Computed values

At the DFT (PBEsol) level, GaAsO4 in I-4 shows a shear modulus (Hill average) of 14.16 GPa, a Young's modulus (Hill average) of 35.46 GPa, an elastic constant C11 of 50.22 GPa, an elastic constant C12 of -1.92 GPa and an elastic constant C13 of 20.55 GPa.
According to MACE-MPA-0 (machine-learned potential), rhombohedral YPdAg$_4$ in R3m, No. 160 has a volume of 19.5 Å³ per atom.
According to DFT (r2SCAN), triclinic BaBO$_3$ in P1, No. 1 has a formation energy of -2.57 eV per atom.
According to WC, orthorhombic WNbRuNi in Pmmm, No. 47 has a density of states within about 0.2 eV of the Fermi level of 0.745 states/eV per atom and a mean Fermi velocity of 4.873 10⁵ m/s.
According to DFT (PBEsol), CdZn4Se2Te3 in R3m (-2% uniaxial strain along [1-100]) (remark: without LO-TO splitting) has a highest zone-center phonon of 224 cm⁻¹.
According to SevenNet-0 (machine-learned potential), monoclinic SrCaO$_4$ in P2/c, No. 13 has a volume of 14.2 Å³ per atom.
At the PBEsol+SOC level, WAu2 in Immm shows a calculated band gap of 0.00 eV.
At the DFT (PBEsol) level, cubic KTl$_2$AlF$_6$ in Fm$\bar{3}$m, No. 225 shows an electron effective mass of 0.49 electron masses.
According to DFT (PBEsol), LiCdPS4 in I-4 (on the lattice of LiCdPSe4) has a lowest optical phonon at the zone centre (negative if imaginary) of 61.77 cm⁻¹, a mean electronic relative permittivity of 4.485, a long-wavelength refractive index (mean over directions) of 2.118 and a birefringence (extraordinary less ordinary index) of 0.064.
According to DFT (PBEsol), tetragonal Zr$_2$PdCu in P4/mmm, No. 123 has an elastic constant C13 of 130.1 GPa, an elastic constant C33 of 152.4 GPa, an elastic constant C44 of 40.49 GPa, a Poisson's ratio (Hill average) of 0.411, a longitudinal speed of sound in a polycrystal of 4.606 km/s and a transverse speed of sound in a polycrystal of 1.790 km/s.
At the DFT (r2SCAN) level, rhombohedral CsC$_2$N$_2$Br in R$\bar{3}$m, No. 166 shows a formation energy of 0.00 eV per atom.
At the PBEsol+DMFT level, orthorhombic copper(II) cyanamide in Cmcm, No. 63 (in the unit cell of NiCN$_2$) shows a largest lasting moment of a d shell in the paramagnet of 0.064 μB, a largest instantaneous moment of a d shell of 0.563 μB and a mass enhancement of the quasiparticles of 1.068.